Pb2Sn2HgS5 (space group Cm), Cm order with 62% unlike pairs; DFT (LDA) (remark: doubtful: it includes the strain energy of another functional's geometry); energy relative to the Cm ordering with 14% unlike pairs: 5.486 meV atom⁻¹